Simulation summary

* Ni4Ti3 (space group R-3, #148), Zr atom occupying a Ti lattice site (Zr_Ti), substituted fraction x = 1/12: r²SCAN unit-cell edge length a 11.24 angstrom, c lattice constant 5.017 angstrom, average nearest-neighbor distance at the 10-coordinate dopant site 2.709 angstrom, relative variation of the volume per atom 1.704 %
* ZnBaP (space group C2/m, #12): r²SCAN unit-cell edge length a 11.84 angstrom, lattice constant b 4.172 angstrom, c lattice constant 6.739 angstrom, mass per unit volume 4.665 g/cc, mean distance to the closest neighbouring atom 2.674 angstrom, conventional-cell β 91.14 degrees
* stannite HgCu2SiTe4 (space group I-42m, #121), Ru atom occupying a Hg lattice site (Ru_Hg), substituted fraction x = 1/4: r²SCAN unit-cell edge length a 6.127 angstrom, c lattice constant 11.70 angstrom, average nearest-neighbor distance at the 4-coordinate dopant site 2.565 angstrom, relative variation of the volume per atom -2.002 %
* GaIn3Se4 (space group R3m, #160), Cd atom occupying an In lattice site (Cd_In) (site 2 of 3), substituted fraction x = 1/12: r²SCAN+D3(BJ) unit-cell edge length a 3.974 angstrom, c lattice constant 49.08 angstrom, average nearest-neighbor distance at the 4-coordinate dopant site 2.657 angstrom, relative variation of the volume per atom -1.026 %
* gamma-molybdenum monocarbide (space group P-6m2, #187), Ru atom occupying a Mo lattice site (Ru_Mo), substituted fraction x = 1/18: r²SCAN unit-cell edge length a 2.907 angstrom, c lattice constant 2.813 angstrom, average nearest-neighbor distance at the 6-coordinate dopant site 2.182 angstrom, relative variation of the volume per atom -0.426 %
* Cu2PdTi2 (space group P4/nmm, #129): r²SCAN unit-cell edge length a 3.187 angstrom, c lattice constant 13.97 angstrom, mass per unit volume 7.711 g/cc, mean distance to the closest neighbouring atom 2.607 angstrom, shortest interatomic contact 2.552 angstrom
* germanium disulfide (space group I-42d, #122), Sb atom occupying a Ge lattice site (Sb_Ge), substituted fraction x = 1/16: r²SCAN unit-cell edge length a 5.721 angstrom, c lattice constant 9.048 angstrom, average nearest-neighbor distance at the 4-coordinate dopant site 2.507 angstrom, relative variation of the volume per atom 1.842 %
* TaS4 (space group C2/c): r²SCAN+D3(BJ) unit-cell edge length a 13.29 angstrom, lattice constant b 10.43 angstrom, c lattice constant 6.996 angstrom, conventional-cell β 113.5 degrees